With rev-vdW-DF2//r2SCAN+rVV10, we obtain for the etch step F2(g) → F (on a further Ge) + F (on the site's own Ge), with none of the surface's bonds parted, though Si-Ge is stretched to 2.9 Å (the first reaction of F2 near the Ge-Si dimer bond of (*Ge)2(*SiF)GeF) on Si₀.₅Ge₀.₅(100)-(2×1), with one F on each dimer atom (periodic surface cell, 1.22 nm² in area) (remark: not checked against measurements; one random arrangement of the alloy) a ΔE_ads before reaction (negative if bound) of -0.13 eV.
With r2SCAN+rVV10, we obtain for the reaction In-O-H* + SiH3(NiPr2) → In-O-SiH3* + HNiPr2 (next cycle's ligand exchange; following O-H* + InMe3 → O-InMe2* + CH4 and then O-InMe2* + H2O → O-InMe(OH)* + CH4 and then O-InMe(OH)* + H2O → O-In(OH)2* + CH4; the grafted In is bonded to one O and one OH of the surface) on (101) surface of α-cristobalite SiO₂ with 4.9 Q³ silanols per nm² (simulation box cross-sectional area: 1.63 nm2) (remark: not checked against measurements; the starting surface has a lower form) a ΔE_ads of the pre-reaction complex (negative when bound) of -0.61 eV.
Calculations on the etch step Br2(g) → Br (held as an anion, near the surface but with no covalent bond to it) + Br (on a further Si and its neighbour Si), with the surface's Si-Si parted (the first reaction of Br2 near the Si-Si dimer bond of (*Si)2(*SiH)SiBr) on Si(100)(2×1) with two H atoms per dimer (one on each Si) (simulation box with 1.18 nm² in-plane area) with r2SCAN+rVV10 (remark: not checked against measurements) yield a ΔE_ads prior to reaction (< 0 when bound) of -0.36 eV and an E(product) − E(separated reactants) of -0.06 eV.
With HSE06-D3(BJ)//r2SCAN+rVV10 with a ωB97M-V cluster correction, we obtain for the reaction SiH3CH3(g) → SiH3* + CH3* (dissociative adsorption; SiH3 goes to the Sn atom and CH3 to the Ge atom) at neighbouring atoms of two dimers in one row (bare Ge and bare Sn) on otherwise H-covered Ge(001)-2×1 (2.56 nm² cell) (remark: not checked against measurements) an adsorption energy of the reactant before it reacts (negative values mean binding) of -0.60 eV and an energy of the product relative to the separated reactants of -1.63 eV.
With rev-vdW-DF2//r2SCAN+rVV10, we obtain for the reaction Ge-H* + MgCp2 → Ge-Mg(C5H5)* + CpH (ligand exchange on a hydrogen-ended surface) on Ge(100)-(2×1) with H-Ge-Ge-H surface dimers (slab model with a 1.28 nm² lateral cell) (remark: not checked against measurements) an adsorption energy of the reactant before it reacts (negative values mean binding) of -0.42 eV, an E(separated products) − E(separated reactants) of 0.22 eV, a reaction energy excluding product desorption (separated reactants to adsorbed products) of -0.17 eV and an E_des (product) of 0.39 eV.
Calculations on the reaction Si-N-H* + Si2Cl6 → Si-N-Si(SiCl3)Cl2* + HCl (next cycle's ligand exchange; following N-H* + SiCl4 → N-SiCl3* + HCl and then N-SiCl3* + NH3 → N-SiCl2(NH2)* + HCl and then N-SiCl2(NH2)* + NH3 → N-SiCl(NH2)2* + HCl and then N-SiCl(NH2)2* + NH3 → N-Si(NH2)3* + HCl; the grafted Si is bonded to one NH of the surface; SiCl3 = trichlorosilyl) on (0001) face of β-Si₃N₄ bearing 6.0 NH₂ and 6.0 NH per 100 Å² (simulation box cross-sectional area: 1.50 nm2) with rev-vdW-DF2//r2SCAN+rVV10 (remark: not checked against measurements) yield a ΔE_ads of the pre-reaction complex (negative when bound) of -0.99 eV, a net energy change from isolated reactants to isolated products of -0.30 eV, a reaction energy ΔE at the best site sampled, with reactants and products at infinite separation of -0.40 eV, an energy change on going from infinitely separated reactants to surface-bound products, before any desorb of -0.71 eV and an energy cost of releasing the product molecule from the surface into the gas phase of 0.41 eV.
With r2SCAN+rVV10, we obtain for the etch step PF3(g) → F (on 1 Al) + PF2 (on 1 O) (PF3 breaking its P-F bond) on bare amorphous Al2O3 (1.11 nm² cell) (remark: not checked against measurements; one patch of a glass that a learned potential made) a ΔE_ads prior to reaction (< 0 when bound) of -0.79 eV and an E(product) − E(separated reactants) of -2.26 eV.
Calculations on the etch step CF4(g) → CF3 (on 1 Ni) + F (on 3 Ni) (CF4 breaking its C-F bond) on clean Ni(111) (periodic surface cell, 0.83 nm² in area) with RPBE//r2SCAN+rVV10 (remark: not checked against measurements) yield a ΔE_ads before reaction (negative if bound) of 0.17 eV and an E(product) − E(separated reactants) of 0.61 eV.
With rev-vdW-DF2//r2SCAN+rVV10, we obtain for the etch step *TiCl + HF(g) → *TiCl-F + H (on 1 O) (HF splitting its H-F bond) on chlorinated rutile TiO₂(110) (2.6 terminal Cl/nm², 2.6 bridging Cl/nm²) (periodic surface cell, 1.15 nm² in area) (remark: not checked against measurements; includes the strain of a crowded layer; sensitive to the slab's thickness) a ΔE_ads before reaction (negative if bound) of -0.80 eV.
Calculations on the etch step CF4(g) → CF3 (on 1 O) + F (on 1 Sn) (CF4 breaking its C-F bond) on bare SnO₂ rutile (110) (simulation box with 1.29 nm² in-plane area) with HSE06-D3(BJ)//r2SCAN+rVV10 (remark: not checked against measurements; sensitive to the slab's thickness) yield a ΔE_ads prior to reaction (< 0 when bound) of -0.33 eV and an E(product) − E(separated reactants) of -1.89 eV.
Calculations on the ligand transfer F* + SiCl3(CH3) → Cl* + SiFCl2(CH3), which hands Cl to a top Zn atom (originally bonded to 5 F) on ZnF₂(110) slab (periodic surface cell, 1.65 nm² in area) with HSE06-D3(BJ)//r2SCAN+rVV10 (remark: not checked against measurements) yield a ΔE_ads before reaction (negative if bound) of -0.94 eV, an energy of reaction between the separated reactants and the separated products of -0.72 eV, an E(adsorbed products) − E(separated reactants) of -1.17 eV and a reaction energy of the product desorption step of 0.46 eV.
Calculations on the reaction GeH4(g) + H* → GeH3* + H2(g) (exchange with a surface group; the molecule's Ge atom gives one of its own H atoms to the leaving group, and takes the surface's) at a surface N atom on H/GaN(0001̄) (H coverage of 3/4 monolayer, surface supercell of 1.05 nm²) with RPBE//r2SCAN+rVV10 (remark: not checked against measurements) yield an adsorption energy of the reactant before it reacts (negative values mean binding) of 0.09 eV, an E(separated products) − E(separated reactants) of 0.54 eV, a reaction energy excluding product desorption (separated reactants to adsorbed products) of 0.53 eV and an E_des (product) of 0.00 eV.
With rev-vdW-DF2//r2SCAN+rVV10, we obtain for the reaction OH* + HCOOH → O2CH* + H2O (surface group's replacement) on hydroxylated β-Ga₂O₃ substrate, (010) face, OH site density 5.8 nm^-2 (terminal) and 5.8 nm^-2 (bridging) (slab model with a 1.37 nm² lateral cell) (remark: not checked against measurements) an adsorption energy of the reactant before it reacts (negative values mean binding) of -0.96 eV, an E(separated products) − E(separated reactants) of -0.34 eV, an overall reaction energy at the best site found, separated reactants to separated products of -0.46 eV, a reaction energy excluding product desorption (separated reactants to adsorbed products) of -1.03 eV and an E_des (product) of 0.69 eV.
With rev-vdW-DF2//r2SCAN+rVV10, we obtain for the reaction SiH4(g) → SiH3* + H* (dissociative adsorption; SiH3 goes to the Al atom and H to the N atom) at two top atoms that face each other across a trough (bare Al and bare N) on adsorbate-free AlN(101̄0) (slab model with a 1.23 nm² lateral cell) (remark: not checked against measurements) an adsorption energy of the reactant before it reacts (negative values mean binding) of -0.48 eV and an energy of the product relative to the separated reactants of -1.46 eV.
With rev-vdW-DF2//r2SCAN+rVV10, we obtain for the reaction GaCl3(g) + H* → GaCl2* + HCl(g) (exchange with a surface group; the molecule's Cl atom bonds to the surface group's H atom, and the rest of the molecule stays on the surface) at a surface P atom on H-passivated InP(001) with a 2×2 reconstruction (one H adsorbed on each dimer, 1.39 nm² slab cell) (remark: not checked against measurements) an adsorption energy of the reactant before it reacts (negative values mean binding) of -1.68 eV, an E(separated products) − E(separated reactants) of 0.25 eV, a reaction energy excluding product desorption (separated reactants to adsorbed products) of -0.09 eV and an E_des (product) of 0.34 eV.
Calculations on the reaction Zn(C2H5)2(g) + H* → ZnC2H5* + C2H6(g) (exchange with a surface group; the molecule's C atom bonds to the surface group's H atom, and the rest of the molecule stays on the surface) at a surface P atom on H-covered In0.5Ga0.5P(001)-2×2 (one H on each dimer, 1.28 nm² cell) with r2SCAN+rVV10 (remark: not checked against measurements; one random arrangement of the alloy) yield a ΔE_ads of the pre-reaction complex (negative when bound) of -0.77 eV, a net energy change from isolated reactants to isolated products of -1.17 eV, an energy change on going from infinitely separated reactants to surface-bound products, before any desorb of -1.45 eV and an energy cost of releasing the product molecule from the surface into the gas phase of 0.28 eV.
With r2SCAN+rVV10, we obtain for the etch step HF(g) → F (on 1 La) + H (on 1 OH), with the surface's La-O parted (HF splitting its H-F bond, starting over La and O) on hydroxylated hexagonal La2O3(0001), with 10.0 OH per nm² (simulation box with 1.20 nm² in-plane area) (remark: not checked against measurements; the surface has many forms, and lower ones may exist; the surface is metastable, as it has a lower form) a ΔE_ads prior to reaction (< 0 when bound) of -0.74 eV and an E(product) − E(separated reactants) of -1.19 eV.
Calculations on the ligand transfer O* + SiF4 → O-SiF3* + F*, which hands F to a top Y atom (originally bonded to 5 O) on clean (111) surface of bixbyite Y₂O₃ (periodic surface cell, 1.94 nm² in area) with RPBE//r2SCAN+rVV10 (remark: not checked against measurements) yield a ΔE_ads before reaction (negative if bound) of -1.36 eV.
With HSE06-D3(BJ)//r2SCAN+rVV10, we obtain for the reaction H(g) + F* → HF(g) (abstraction by a radical) at a surface Si atom at a step's edge on otherwise H-covered 4H-SiC(000-1) with bilayer steps (a neighbouring Si bears H, 2.62 nm² cell) (remark: not checked against measurements) an adsorption energy of the reactant before it reacts (negative values mean binding) of -0.04 eV, a reaction energy excluding product desorption (separated reactants to adsorbed products) of 0.28 eV and an E_des (product) of 0.40 eV.
With HSE06-D3(BJ)//r2SCAN+rVV10, we obtain for the ligand transfer F* + BF2Cl → Cl* + BF3, which hands Cl to a top La atom (originally bonded to 9 F) on LaF₃(0001) slab (periodic surface cell, 1.33 nm² in area) (remark: not checked against measurements) a ΔE_ads before reaction (negative if bound) of -1.35 eV, an energy of reaction between the separated reactants and the separated products of -0.90 eV, an E(adsorbed products) − E(separated reactants) of -1.28 eV and a reaction energy of the product desorption step of 0.38 eV.
With rev-vdW-DF2//r2SCAN+rVV10, we obtain for the ligand transfer F* + Al(C2H5)3 → C2H5* + AlF(C2H5)2, which hands C2H5 to a top Al atom (originally bonded to 5 F) on α-AlF3(01-12) at its fivefold site (1.92 nm² cell) (remark: not checked against measurements) a ΔE_ads before reaction (negative if bound) of -1.91 eV, an E(adsorbed products) − E(separated reactants) of -1.11 eV and a reaction energy ΔE = E(separated products) − E(separated reactants), lowest-energy surface structure found of 0.34 eV.
Calculations on the etch step H2O2(g) → H2O (near the surface, with no covalent bond to it) + O (on a further C and a further H), with the surface's C-H parted (the first reaction of H2O2 near the C-C back bond of (*C)2(*CH)CH) on C(100)-(2×1):H diamond, singly H-terminated dimer atoms (periodic surface cell, 1.01 nm² in area) with RPBE//r2SCAN+rVV10 (remark: not checked against measurements) yield a ΔE_ads before reaction (negative if bound) of 0.08 eV and an E(product) − E(separated reactants) of -2.49 eV.
Calculations on the reaction (O)2InMe* + H2O → (O)2In(OH)* + CH4 (co-reactant's ligand exchange; following O-H* + InMe3 → O-InMe2* + CH4 and then O-H* + O-InMe2* → (O)2InMe* + CH4; the grafted In is bonded to three O of the surface) on OH-covered bixbyite In₂O₃(111), bridging OH site density 3.4 per nm² (slab model with a 1.78 nm² lateral cell) with r2SCAN+rVV10 (remark: not checked against measurements) yield an adsorption energy of the reactant before it reacts (negative values mean binding) of -0.99 eV, an E(separated products) − E(separated reactants) of -0.26 eV, a reaction energy excluding product desorption (separated reactants to adsorbed products) of -0.46 eV and an E_des (product) of 0.20 eV.
Calculations on the reaction CCTBA → CO* + C11H10Co2O5* (dissociative adsorption) on bare Cu(111) (0.88 nm² cell) with RPBE//r2SCAN+rVV10 (remark: not checked against measurements; a bond of the adsorbed molecule has already changed) yield an adsorption energy of the reactant before it reacts (negative values mean binding) of 2.40 eV.
Calculations on the reaction N2H4 → NH2* + NH2* (dissociative adsorption) on clean Re(0001) (slab model with a 1.05 nm² lateral cell) with r2SCAN+rVV10 (remark: not checked against measurements) yield an adsorption energy of the reactant before it reacts (negative values mean binding) of -1.73 eV and an energy of the product relative to the separated reactants of -3.82 eV.
With RPBE//r2SCAN+rVV10, we obtain for the reaction Si2H6 → SiH3* + SiH3* (dissociative adsorption) on monoclinic HfO₂(1̄11), bare (simulation box cross-sectional area: 1.31 nm2) (remark: not checked against measurements) a ΔE_ads of the pre-reaction complex (negative when bound) of 0.41 eV and an energy of reaction from isolated reactants to product of -0.02 eV.
Calculations on the ligand transfer F* + SnCl2 → Cl* + SnFCl, which hands Cl to a top Zn atom (originally bonded to 4 F and 1 O) on fluorinated wurtzite ZnO(101̄0) with 11.9 F/nm² (periodic surface cell, 1.34 nm² in area) with r2SCAN+rVV10 (remark: not checked against measurements; the surface is metastable, as it has a lower form) yield a ΔE_ads before reaction (negative if bound) of -1.49 eV, an energy of reaction between the separated reactants and the separated products of -0.34 eV, an E(adsorbed products) − E(separated reactants) of -1.94 eV and a reaction energy of the product desorption step of 1.60 eV.
Calculations on the ligand transfer F* + SiCl3(CH3) → Cl* + SiFCl2(CH3), which hands Cl to a top Sn atom (originally bonded to 6 F) on SnF4(001) (1.65 nm² cell) with HSE06-D3(BJ)//r2SCAN+rVV10 (remark: not checked against measurements) yield a ΔE_ads before reaction (negative if bound) of -0.36 eV, an energy of reaction between the separated reactants and the separated products of -0.85 eV, an E(adsorbed products) − E(separated reactants) of -1.28 eV and a reaction energy of the product desorption step of 0.43 eV.
With r2SCAN+rVV10, we obtain for the reaction O-H* + In(NMe2)3 → O-In(NMe2)2* + HNMe2 (first ligand exchange) on OH-covered a-InGaZnO₄ with 6.9 OH sites per nm² (simulation box cross-sectional area: 1.16 nm2) (remark: not checked against measurements; one patch of a glass that a learned potential made) a ΔE_ads of the pre-reaction complex (negative when bound) of -3.48 eV, a net energy change from isolated reactants to isolated products of -2.08 eV, a reaction energy ΔE at the best site sampled, with reactants and products at infinite separation of -2.69 eV, an energy change on going from infinitely separated reactants to surface-bound products, before any desorb of -2.90 eV and an energy cost of releasing the product molecule from the surface into the gas phase of 0.82 eV.
Calculations on the etch step SF6(g) → 3 F (each on 1 Ta) + SF3 (near the surface, with no covalent bond to it), where the SF3 is held as a cation (SF6 breaking its S-F bond) on clean θ-phase TaN(0001) surface with tantalum termination (periodic surface cell, 0.89 nm² in area) with rev-vdW-DF2//r2SCAN+rVV10 (remark: not checked against measurements; its electronic state is in doubt; the surface is metastable, as it has a lower form) yield a ΔE_ads before reaction (negative if bound) of -0.16 eV and an E(product) − E(separated reactants) of -5.32 eV.
Calculations on the reaction N-H* + Sn(NMe2)4 → N-Sn(NMe2)3* + HNMe2 (first ligand exchange) on TiN(111), with a full layer of NH in the places of the next N (0.93 nm² cell) with r2SCAN+rVV10 (remark: not checked against measurements; a structure isn't fully relaxed) yield an adsorption energy of the reactant before it reacts (negative values mean binding) of -0.88 eV.
Calculations on the ligand transfer F* + Al(C2H5)3 → C2H5* + AlF(C2H5)2, which hands C2H5 to a top Zr atom (originally bonded to 5 F and 3 O) on F-covered monoclinic ZrO₂(1̄11), 18.0 F atoms/nm² (periodic surface cell, 1.33 nm² in area) with HSE06-D3(BJ)//r2SCAN+rVV10 (remark: not checked against measurements; the starting site has a lower form; the surface is metastable, as it has a lower form) yield a ΔE_ads before reaction (negative if bound) of -1.05 eV, an energy of reaction between the separated reactants and the separated products of 0.01 eV, an E(adsorbed products) − E(separated reactants) of -1.59 eV and a reaction energy of the product desorption step of 1.60 eV.